formula & symmetry & system & method & remark & surface energy [J/m²] \\
\hline
orthorhombic rubidium molybdate & Pnma & (001) face & DFT (PBEsol) & perhaps lowered by a distortion & 0.22 \\
hexagonal K₂Sc₆Se₆S₃ & P6₃/mcm & (0001) face & r2SCAN meta-GGA & - & 0.33 \\
cubic perovskite SrNbO₃ & Pm3̄m & (110) face & r2SCAN meta-GGA & - & 1.49 \\
Zr6CN & P-31c & (2-1-12) surface & r2SCAN meta-GGA & - & 1.85 \\